V_Si + 2 H near the Si<sub>2</sub>N<sub>2</sub>O/Si(001) interface, 3.5 Å on the silicon side of interface no. 1; HISS (remark: one site in one model; a nearby site is lower; a lower state of another sort isn't counted; a broken-symmetry spin state; not checked against measurements); total binding energy with respect to 2 isolated H atoms (positive = stable), with the charge state held at -1 6.72 eV
an As vacancy with added 2 H near the interface of Al2O3 on As-terminated In0.5Ga0.5As(001), 1.1 Å into the In0.5Ga0.5As from interface 1, the upper As-terminated (001) face of In0.5Ga0.5As against Al2O3; HISS (remark: one site in one model; not checked against measurements); total binding energy with respect to 2 isolated H atoms (positive = stable), with the charge state held at +1 5.15 eV; total binding energy with respect to 2 isolated H atoms (positive = stable), with the charge state held at 0 5.17 eV; total binding energy with respect to 2 isolated H atoms (positive = stable), with the charge state held at -1 5.60 eV; binding energy relative to 2 free H atoms (positive if bound), Fermi level at the VBM of In<sub>0.5</sub>Ga<sub>0.5</sub>As 4.38 eV; E<sub>b</sub> relative to 2 isolated H atoms (E<sub>b</sub> > 0 if bound), E<sub>F</sub> at midgap of In<sub>0.5</sub>Ga<sub>0.5</sub>As 5.15 eV; E<sub>b</sub> relative to 2 isolated H atoms (E<sub>b</sub> > 0 if bound), E<sub>F</sub> at the conduction band minimum of In<sub>0.5</sub>Ga<sub>0.5</sub>As 5.15 eV
O vacancy with 2 added H atoms near the amorphous Al<sub>2</sub>O<sub>3</sub>/amorphous SiO<sub>2</sub> interface, z = 5.2 Å into amorphous Al<sub>2</sub>O<sub>3</sub>, with z = 0 at interface 1; HSE06 (remark: one site in one model; a nearby site is lower; a lower state of another sort isn't counted; includes a wider rearrangement of the stack; a lower structure may be missing; not checked against measurements); total binding energy with respect to 2 isolated H atoms (positive = stable), with the charge state held at +2 5.90 eV; energy released on binding 2 free H atoms, for E<sub>F</sub> at mid-gap of amorphous Al<sub>2</sub>O<sub>3</sub> 5.90 eV
missing oxygen atom with 2 added hydrogen atoms near the Ge(001)/HfO<sub>2</sub> interface, 0.4 Å from the upper (001) face of Ge, interface 1, into amorphous HfO<sub>2</sub>; r2SCAN (remark: one site in one model; includes a wider rearrangement of the stack; not checked against measurements); total binding energy with respect to 2 isolated H atoms (positive = stable), with the charge state held at 0 5.79 eV; binding energy of 2 H atoms with respect to free atoms, positive for bound, Fermi level at the Ge conduction-band edge 5.79 eV
an O vacancy with added 2 H near the interface of amorphous HfO2 on amorphous SiO2 (model 2), 1.0 Å into the amorphous HfO2 from interface 1; HISS (remark: one site in one model; a lower structure may be missing; the passivant doesn't stay bonded at the defect; a nearby site is lower; a lower state of another sort isn't counted; not checked against measurements); passivation energy gain relative to 2 free H atoms (positive = bound), for the Fermi level at E<sub>V</sub> in a-HfO<sub>2</sub> 11.60 eV; energy released on binding 2 free H atoms, for E<sub>F</sub> at mid-gap of amorphous HfO<sub>2</sub> 5.24 eV